Simulation summary

Q: What does MS0 give for a sheet of RhMnSe4 (space group P2/m) (1 layer)?
A: The E_vac − EF is 5.57 eV.

Task: estimate the HLE16 result for a (100) thin film of MgBaAsF (thickness ≈ 11 Å, indices referred to the ordered cell, P substituted for the outermost As).
Answer: ionization energy 4.28 eV

Task: estimate the HSEsol result for Hf2TaIr (space group P4/mmm).
Answer: calculated bandgap 0.00 eV

Q: What does SevenNet-0 (machine-learned potential) give for a neutral Sr vacancy in Sr2Ag4In3Al (space group P-4m2) (30-atom cell, from the pure elements)?
A: The defect formation enthalpy ΔHf is 2.37 eV.

Task: estimate the PBEsol result for the Sn_{Ge} defect in α-cristobalite GeO2 (1 in every 8 substituted).
Answer: substitution energy E_sub 0.96 eV

Q: What does PBEsol give for the N_{O} defect (3-fold site) in Nb2Ti2SrO6 (space group Cmmm, No. 65) (1 in every 18 substituted)?
A: The lattice parameter along the a axis is 5.734 angstrom, the lattice parameter b is 5.753 angstrom, the unit-cell parameter c is 8.044 angstrom, the average distance from the dopant site to its 3 nearest neighbors is 2.000 angstrom and the relative variation of the volume per atom is 0.417 %.

Task: estimate the rVV10 result for Hf3SnS8 (space group P2/m).
Answer: directional harmonic mean hole mass ⟨1/mh*⟩⁻¹ 0.642 m₀

Task: estimate the r2SCAN result for Cs2K2HgSb2 (space group R-3m).
Answer: electron effective mass 0.30 m₀

Task: estimate the PBEsol result for SrCa7N4H4 (space group R3m).
Answer: formation energy per atom -0.87 eV/atom

Q: What does DD-RSH-CAM give for the Ga_{P}^0 defect (site 2 of 2) in Al6GaP4As3 (space group Imm2, No. 44) (periodic cell with 28 atoms) (remark: doubtful: the moment doesn't fit the electron count, so bands are partly filled on this k-mesh)?
A: The calculated energy gap between occupied and unoccupied states is 0.000 eV, the total magnetic moment per cell is 1.5 Bohr magnetons and the max. atomic spin moment ms is 0.261 Bohr magnetons.

Q: What does r2SCAN give for a (11-20) film of SrMgZn2Ge2 (about 9 Å thick (on the ordered crystal's own axes), with Ag for the outermost Zn)?
A: The near-Fermi-level density of states (DOS, window half-width ≈ 0.2 eV) is 0.426 states/eV per atom.

Q: What does r2SCAN give for Tl3Fr2I5 (space group C2/m, No. 12)?
A: The electron effective mass is 0.92 m₀.

Q: What does PBEsol give for an Al4Ni3Ru2Ti(110) slab (space group P4mm, No. 99) (d_slab = 4.2 Å)?
A: The surface energy σ is 2.12 J/m2.

Task: estimate the PET-OMat-S (machine-learned potential) result for Pd2BaP4 (space group I4/mmm, No. 139).
Answer: average volume per atom 20.2 Å³/atom

Q: What does r2SCAN+SOC give for a neutral Sn-on-Sb antisite (site 2 of 4) in Au4In3SnSb4 (space group Cm) (36-atom cell)?
A: The near-Fermi-level density of states (DOS, window half-width ≈ 0.4 eV) is 0.364 states/eV per atom.

Task: estimate the r2SCAN result for the Co_{Ag} defect (next to 4 Ag, 5 Al and 4 Cu) in Al3CuAg3 (space group I4mm, No. 107) (1 in every 15 substituted).
Answer: lattice parameter along the a axis 2.993 angstrom, unit-cell parameter c 23.81 angstrom, average distance from the dopant site to its 13 nearest neighbors 2.754 angstrom and relative variation of the volume per atom -1.629 %

Q: What does r2SCAN+D3(BJ)-ATM give for Te substituting for Br in PdSe6Br2 (space group P-1) (1 in 6) (remark: doubtful: it includes the strain energy of another functional's geometry)?
A: The substitution energy E_sub is 1.17 eV.

Q: What does r2SCAN give for the (11-20) surface of BaZn2Al (space group R-3m) (8.8 Å film)?
A: The surface energy σ is 0.69 J/m2.

Q: What does LDA give for a SnZn5Ca6(001) slab (space group Immm, No. 71) (d_slab = 7.7 Å)?
A: The near-Fermi-level density of states (DOS, window half-width ≈ 0.2 eV) is 0.729 states/eV per atom.

Task: estimate the LC-ωPBE result for NbKO3 (space group Amm2, No. 38).
Answer: calculated maximum gap around the Fermi energy 8.747 eV and calculated energy gap between occupied and unoccupied states 8.747 eV

Q: What does HSE06 give for LaCoSb2 (space group P4/nmm)?
A: The calculated bandgap is 0.00 eV.

Q: What does r2SCAN+rVV10 give for Mo8Ta3 (space group C2/m, No. 12)?
A: The near-Fermi-level density of states (DOS, window half-width ≈ 0.4 eV) is 0.466 states/eV per atom.

Q: What does HSEsol give for a freestanding sheet of TiHf2S5Se?
A: The conduction band minimum below the vacuum level is 5.24 eV.

Q: What does PET-MAD-S 1.6 (machine-learned potential) give for the Pb_{Ba} defect (12-fold site) in Hf2BaO5 (space group C2/m, No. 12) (1 in every 6 substituted)?
A: The substitution energy E_sub is 4.56 eV.

Task: estimate the r2SCAN result for RbMnO6I (space group P312).
Answer: max. atomic spin moment ms 2.808 Bohr magnetons

Task: estimate the r2SCAN result for the V_{Y}^0 defect (4-fold site) in IrRuY4 (space group C2/c, No. 15) (periodic cell with 24 atoms).
Answer: near-Fermi-level density of states (DOS, window half-width ≈ 0.4 eV) 0.688 states/eV per atom

Q: What does r2SCAN give for La3Te2S (space group P-3m1)?
A: The near-Fermi-level density of states (DOS, window half-width ≈ 0.2 eV) is 0.660 states/eV per atom.

Task: estimate the r2SCAN result for the Pd_{Ru} defect in Pt9RuMg2 (space group P4/mmm, No. 123) (1 in every 4 substituted).
Answer: lattice parameter along the a axis 3.916 angstrom, unit-cell parameter c 11.79 angstrom, average distance from the dopant site to its 12 nearest neighbors 2.790 angstrom and relative variation of the volume per atom 0.088 %

Task: estimate the r2SCAN+rVV10 result for a PbTe2(001) slab (space group Pa-3, No. 205) (d_slab = 15.3 Å).
Answer: surface energy σ 0.27 J/m2

Q: What does MS2 give for In2MgTe4 (space group Ama2, No. 40)?
A: The calculated bandgap is 0.89 eV.

Task: estimate the r2SCAN result for Li substituting for Zn in BaMgZn2Ga2 (space group P-3m1) (1 in 18).
Answer: lattice parameter along the a axis 4.413 angstrom, unit-cell parameter c 7.892 angstrom, average distance from the dopant site to its 3 nearest neighbors 2.596 angstrom and relative variation of the volume per atom 0.358 %

Q: What does HSE06 give for an ordered Cd0.75Hg0.25Te(11-20) slab (space group P3m1, No. 156) (d_slab = 4.6 Å)?
A: The calculated Eg^dir is 2.794 eV.
In experiments on Cd0.75Hg0.25Te (alloy, F-43m), the optical gap is 1.15 eV (film, electrodeposited as x = 0.72, annealed at 300 C with Hg loss, optical absorption).